When F-43m AlAs(100) on I41/amd In2S3(001) is calculated with r²SCAN+rVV10, the W$_{sep}$ is 1.77 J/m2, the closest atomic contact across the interface is 2.22 Å and the interface dipole (ID) is -0.97 eV.